Calculations on the gas-phase dissociative electron attachment e⁻ + InMe(OiPr) → InMe + OiPr⁻ with B2GP-PLYP-D3(BJ)//ωB97X-D3(BJ) (remark: not checked against measurements) yield a thermochemical threshold energy at 0 K of 0.18 eV.
Calculations on an O atom (bonded to 1 In, 1 Ga and 1 Zn; 2.80 Å from the defect) at an O vacancy (charge 0; the missing O was bonded to 1 In, 1 Ga and 2 Zn; nearest metals In at 1.7 Å, Zn at 1.9 Å, Zn at 2.1 Å, Ga at 2.6 Å and In at 3.3 Å) in amorphous InGaZnO4 with HSE06 on r2SCAN geometries (remark: such values missed their lab check; a learned potential made the glass) yield a quadrupole coupling C_Q of ¹⁷O of 5.49 MHz.
Calculations on the Cu adatom on Al/Cu-terminated D513 Cu2Al3(11-20) (ideal cut) with RPBE (remark: the same calculation in r2SCAN missed its lab check on pure metals' adatoms; this ideal face wouldn't be stable in equilibrium; the path runs obliquely to this direction) yield a migration barrier (along [001]) of 1.37 eV and a migration barrier (across [001]) of 1.37 eV.
With LDA on PBEsol geometries, we obtain for randomly placed Al vacancies in IrAl [Pm-3m] (2.8 per 100 lattice sites, or 6% of the Al sites) a density of states at the Fermi level of 0.099 states/(eV atom).